With r2SCAN+SOC, we obtain for InAl2As2Sb (P3m1) a mean atomic volume of 26.7 Å3/atom. With vdW-DF-C09, we obtain for CsKCdSe2 (P-4m2) a mean atomic volume of 34.6 Å3/atom.